r2SCAN gives OsNbSb (F$\bar{4}$3m, no. 216) a density of 11.28 g/cm³, an energy above competing phases of -140 meV/atom and a cohesive energy of 6.09 eV/atom.
r2SCAN+rVV10 gives Ti$_{3}$Ge$_{7}$TcSiF$_{32}$ (Cm, no. 8) a density of 3.71 g/cm³, an energy above competing phases of 67 meV/atom and a cohesive energy of 4.67 eV/atom.
B3LYP gives Al$_{18}$GaAu$_{17}$S$_{36}$ (P$\bar{6}$m2, no. 187) a density of 5.70 g/cm³.
r2SCAN gives KSc6Zr2N9 (P63/mmc) a density of 4.63 g/cm³, an energy above competing phases of 5 meV/atom and a cohesive energy of 6.37 eV/atom.
r2SCAN+U+rVV10 predicts that Cu$_{3}$Si$_{4}$O$_{12}$H$_{2}$ (P$\bar{1}$, no. 2) has a density of 3.70 g/cm³ and an energy above competing phases of 16 meV/atom.
rev-vdW-DF2 predicts that ε-InSe has a density of 5.39 g/cm³ and an energy above competing phases of -19 meV/atom. Measurements on InSe (rhombohedral, R3m) find a density of 5.59 g/cm³.
r2SCAN+rVV10 gives Bi$_{2}$SnGa$_{2}$ (I4/mmm, no. 139) a density of 8.72 g/cm³, an energy above competing phases of 176 meV/atom, a cohesive energy of 2.75 eV/atom and a states at Fermi level of 0.44 per eV per atom.
r2SCAN+rVV10 predicts that In$_{4}$SbP$_{3}$ (I$\bar{4}$2m, no. 121) has a density of 5.08 g/cm³, an energy above competing phases of 28 meV/atom and a cohesive energy of 3.29 eV/atom.
r2SCAN predicts that Au$_{2}$Ta (I4/mmm, no. 139) has a density of 18.09 g/cm³, an energy above competing phases of 20 meV/atom, a cohesive energy of 5.01 eV/atom and a states at Fermi level of 0.38 per eV per atom.
r2SCAN+rVV10 gives double perovskite PtMgLa$_{2}$O$_{6}$ a density of 7.98 g/cm³, an energy above competing phases of -78 meV/atom and a cohesive energy of 6.14 eV/atom.
r2SCAN+rVV10 gives AuRhS2 (R-3m) a density of 8.07 g/cm³, an energy above competing phases of -44 meV/atom and a cohesive energy of 4.43 eV/atom.
r2SCAN predicts that Ti$_{7}$GeO$_{16}$ (Cm, no. 8) has a density of 4.06 g/cm³ and a cohesive energy of 6.55 eV/atom.
r2SCAN predicts that V$_{2}$TiO$_{7}$ (Pa$\bar{3}$, no. 205) has a density of 2.77 g/cm³, an energy above competing phases of -18 meV/atom and a cohesive energy of 6.14 eV/atom.
r2SCAN gives Zr$_{5}$O$_{4}$N$_{4}$ (F$\bar{4}$3m, no. 216) a density of 5.01 g/cm³, an energy above competing phases of 172 meV/atom and a cohesive energy of 7.06 eV/atom.
r2SCAN predicts that CsKGa$_{2}$O$_{7}$B$_{2}$ (P$\bar{3}$1c, no. 163) has a density of 3.61 g/cm³, an energy above competing phases of 18 meV/atom and a cohesive energy of 5.35 eV/atom.
r2SCAN+U predicts that Ni$_{3}$MgO$_{4}$ (P6$_{3}$mc, no. 186) has a density of 5.90 g/cm³.
r2SCAN+U gives Cr$_{2}$NiO$_{4}$ (R$\bar{3}$m, no. 166) a density of 5.21 g/cm³ and an energy above competing phases of 22 meV/atom. Experimentally, Cr2NiO4 (spinel, Fd-3m) has a density of 5.27 g/cm³.
r2SCAN predicts that Al$_{2}$Ta$_{2}$ZrC$_{2}$ (R$\bar{3}$m, no. 166) has a density of 8.55 g/cm³, an energy above competing phases of 109 meV/atom, a cohesive energy of 6.86 eV/atom and a states at Fermi level of 0.37 per eV per atom.
r2SCAN predicts that WScN$_{3}$ (I4/m, no. 87) has a density of 6.62 g/cm³ and a cohesive energy of 6.30 eV/atom.
r2SCAN predicts that Al$_{3}$IrTc (Cmcm, no. 63) has a density of 8.94 g/cm³, an energy above competing phases of -12 meV/atom, a cohesive energy of 5.58 eV/atom and a states at Fermi level of 0.27 per eV per atom.
r2SCAN predicts that Y$_{3}$O$_{2}$ (P6$_{3}$/mmc, no. 194) has a density of 4.51 g/cm³, a cohesive energy of 6.11 eV/atom and a states at Fermi level of 0.272 per eV per atom.
r2SCAN predicts that SnZrGe (P4/nmm, no. 129) has a density of 7.29 g/cm³, an energy above competing phases of 191 meV/atom, a cohesive energy of 4.65 eV/atom and a states at Fermi level of 0.58 per eV per atom.
r2SCAN+rVV10 gives MgYNaGe$_{2}$Se$_{6}$ (P312, no. 149) a density of 4.27 g/cm³, an energy above competing phases of 23 meV/atom and a cohesive energy of 3.98 eV/atom.
r2SCAN+rVV10 predicts that Mg$_{32}$Te$_{31}$ (Pm$\bar{3}$m, no. 221) (spin polarisation off) has a density of 4.75 g/cm³, a cohesive energy of 3.11 eV/atom and a states at Fermi level of 0.082 per eV per atom.